Q: What does r2SCAN+rVV10 give for NiSrSO₆ in P312, No. 149?
A: The atomic volume is 11 Å³ per atom.

Task: estimate the r2SCAN+SOC result for ordered In₀.₂₅Ga₀.₇₅P₀.₅Sb₀.₅ in P3m1, No. 156 (+1.5% biaxial strain in the (0001) plane).
Answer: atomic volume 26 Å³ per atom